Simulation summary

We ran r²SCAN on Pb2MgS3 (Immm, no. 71) (remark: doubtful) and found that its orientationally averaged effective hole mass (harmonic average) is 0.414 m₀.